Q: What does DFT-PBEsol give for the neutral V(Al) defect (site 1 of 3) in Hf₂CoAl₈ (P4/mmm, #123) (supercell size: 33 atoms, reference: pure elements)?
A: The E_f is 1.36 eV.

Task: estimate the DFT-PBEsol result for the neutral V(Zn) defect (site 2 of 7) in HgZn₇S₈ (P3m1, #156) (supercell size: 48 atoms, reference: pure elements).
Answer: E_f 3.64 eV

Q: What does DFT-PBEsol give for the neutral Irᵢ defect in Ir₂Al₃ (P3̄m1, #164) (supercell size: 45 atoms, chemical potential limit: Al-rich)?
A: The E_f is -0.31 eV.

Task: estimate the OFR2 result for the neutral In(Sc) defect (site 3 of 3) in Sc₃InN₄ (Cmmm, #65) (supercell size: 32 atoms, reference: pure elements) (remark: doubtful: it includes the strain energy of another functional's geometry).
Answer: E_f 4.41 eV